Simulation summary

compound & symmetry & case & theory & thermoelectric power factor (PF) anisotropy ratio, best/worst axis, with hole doping optimized for the best axis (AMSET, T = 300 K) & figure of merit zT at 300 K and optimal hole doping, using an assumed value of κ$_{l}$ & hole deformation potential Ξ$_{h}$ [eV] & electronic contribution to the dielectric constant as entered in AMSET & static dielectric constant used in AMSET \\
\hline
Cd15SnGe16N32 & P1 & temperature: 300, carriers: holes, doping: 19 & r2SCAN meta-GGA & 1.2 & 0.31 & 2.7 & 7.6 & 13.8 \\